First-principles data

Within WC, B2 NiAl (Pm-3m) is found to have a density of electronic states g(E) within roughly 0.2 eV on either side of the Fermi level of 0.414 states/eV per atom and a Fermi-surface average of v_F of 6.994 10⁵ m/s.

Within SCAN, CaRhO2S (P4/mmm) is found to have a density of electronic states g(E) within roughly 0.2 eV on either side of the Fermi level of 1.001 states/eV per atom.

Within PBE+D3(BJ), Nb2S3Se (P3m1) (biaxial ε_∥ = +2%, (0001) plane) is found to have a density of electronic states g(E) within roughly 0.2 eV on either side of the Fermi level of 0.919 states/eV per atom, an E_strain of 9.821 meV/atom and an average in-plane stress (σ_xx + σ_yy)/2 (tensile > 0) of 4.163 GPa.

In experiments on MnZn3 (α), the ordered moment is 2.5 μB (for Mn, neutron diffraction). MnZn3 (Pm-3m) was studied in LDA (VWN) (remark: not the ground state), where its density of electronic states g(E) within roughly 0.2 eV on either side of the Fermi level equals 0.556 states/eV per atom, its Fermi-surface average of v_F equals 4.342 10⁵ m/s, its spin polarisation of the electronic states near the Fermi level equals -2.28 % and its highest spin moment of any atom equals 2.349 μB.

hcp copper was studied in PBE, where its density of electronic states g(E) within roughly 0.2 eV on either side of the Fermi level equals 0.325 states/eV per atom and its Fermi-surface average of v_F equals 9.977 10⁵ m/s.

Within PBEsol, In2AlAsSb2 (F222) (biaxial ε_∥ = -3%, (001) plane) is found to have a density of electronic states g(E) within roughly 0.2 eV on either side of the Fermi level of 0.416 states/eV per atom and an average in-plane stress (σ_xx + σ_yy)/2 (tensile > 0) of -3.907 GPa.

Within PBEsol, WMoN2 (P3m1) is found to have a density of electronic states g(E) within roughly 0.2 eV on either side of the Fermi level of 0.677 states/eV per atom and a Fermi-surface average of v_F of 3.517 10⁵ m/s.

PtNiAgCu5 (Pmm2) (uniaxial strain ∥ [001]: +1.5%) was studied in PBE, where its density of electronic states g(E) within roughly 0.2 eV on either side of the Fermi level equals 0.478 states/eV per atom, its E_strain equals 0.306 meV/atom and its uniaxial stress σ (positive in tension) equals 0.730 GPa.

CoNiGeSi (Pmm2) was studied in r2SCAN, where its density of electronic states g(E) within roughly 0.2 eV on either side of the Fermi level equals 0.518 states/eV per atom and its Fermi-surface average of v_F equals 3.125 10⁵ m/s.

Within PW91, aluminium (Al) (R-3c) is found to have a density of electronic states g(E) within roughly 0.2 eV on either side of the Fermi level of 0.418 states/eV per atom.

Within AM05, TaP (P-6m2) is found to have a density of electronic states g(E) within roughly 0.2 eV on either side of the Fermi level of 0.144 states/eV per atom.

Within PBEsol, rhombohedral nickel subselenide (R32) is found to have a density of electronic states g(E) within roughly 0.2 eV on either side of the Fermi level of 0.407 states/eV per atom.

Nb5C2N3 (Immm) (biaxial ε_∥ = -2.4%, (001) plane) was studied in PBE, where its density of electronic states g(E) within roughly 0.2 eV on either side of the Fermi level equals 0.389 states/eV per atom, its E_strain equals 21.94 meV/atom and its average in-plane stress (σ_xx + σ_yy)/2 (tensile > 0) equals -12.95 GPa.

WAg (Pmma) was studied in r2SCAN, where its density of electronic states g(E) within roughly 0.2 eV on either side of the Fermi level equals 0.657 states/eV per atom and its Fermi-surface average of v_F equals 4.609 10⁵ m/s.

ZrTaVSi6 (P2) was studied in PBE, where its density of electronic states g(E) within roughly 0.2 eV on either side of the Fermi level equals 0.271 states/eV per atom.

Within PBE, TaW2Mo3 (Pm) is found to have a density of electronic states g(E) within roughly 0.2 eV on either side of the Fermi level of 0.452 states/eV per atom.